First-principles data

r2SCAN+rVV10 predicts that the Si_N defect in hexagonal boron nitride has a distance from the Si atom to its nearest neighbour, B (charge -1) of 1.88 Å and a displacement of the Si atom from the lattice site (charge -1) of 1.15 Å.